[HISS] Zr-Co-Ni compound ZrCo2Ni4 (#139), (101) face, 3.7 Å film: total magnetic moment per atom = 0.93 μB/atom
[HSE06 hybrid DFT] Fe-Co-Pt-Ni compound FeCoPt4Ni4 (#99), (110) face, 3.8 Å film: electronic DOS in a window of about ±0.2 eV centered on the Fermi energy = 0.305 states/eV per atom, largest on-site spin moment = 3.580 Bohr magnetons
[v2-sregTM] Au-Ag compound Au3Ag7 (#12), (001) face, 14.3 Å film (remark: doubtful): electronic DOS in a window of about ±0.2 eV centered on the Fermi energy = 0.313 states/eV per atom
[r2SCAN meta-GGA] Mg2SeI2, Sb_Se in a sheet, 1 in 7: M_tot per cell = 1 Bohr magnetons, largest on-site spin moment = 0.290 Bohr magnetons
[GGA-PBEsol] Pt-Cu-Zn compound PtCu5Zn6 (#71), (001) face, 11.5 Å film: electronic DOS in a window of about ±0.2 eV centered on the Fermi energy = 0.351 states/eV per atom
[GGA-PBEsol] Ti6PtGe2 (P-62m), neutral Pt-on-Ti antisite (6-fold site), 27-atom cell, from the pure elements: defect formation energy = -0.31 eV
[GGA-PBEsol] MnRh2Al3 (P4/mmm): unit-cell parameter a = 2.935 Å, c lattice constant = 8.964 Å, mass density = 7.347 g/cc, mean nearest-neighbor separation = 2.550 Å, shortest interatomic distance = 2.541 Å
[r2SCAN meta-GGA] indium aluminum antimonide In5Al2Sb7 (#8), Ga_Al (site 1 of 2), 1 in 6: substitution energy = 0.13 eV